Simulation summary

rhombohedral Al2 Ga1 O6 Y1 [No. 155]; AM05; calculated band gap 2.59 eV